Computed values

orthorhombic Mn₃Pd₂Au in Cmmm, orthorhombic
functional: MACE-MPA-0 (machine-learned potential)
remark: doubtful: it relaxed to a cell whose proportions differ from the given one's by over 8%
bulk modulus B_0: 136 GPa

orthorhombic In₄P₂AsSb in Pmm2, orthorhombic
functional: DFT-LDA
bulk modulus B_0: 60 GPa

rhombohedral CdCoO₂ in R3̄m, rhombohedral
functional: MACE-MPA-0 (machine-learned potential)
bulk modulus B_0: 153 GPa

cubic Pt₄AlGa₇ in P4̄3m, cubic
functional: GGA-PBEsol
bulk modulus B_0: 136 GPa

monoclinic TaNbP₂ in Cm, monoclinic
functional: PET-OMat-S (machine-learned potential)
bulk modulus B_0: 197 GPa

GaAl5AsP5 in Cm
functional: PET-OMat-S (machine-learned potential)
bulk modulus B_0: 80 GPa

triclinic Al₂In₄P₂As₃Sb in P1, triclinic
functional: GGA-PBE
bulk modulus B_0: 55 GPa

rhombohedral Cs₂H₆SnO₆ in R3̄, rhombohedral
functional: GGA-PBE
bulk modulus B_0: 20 GPa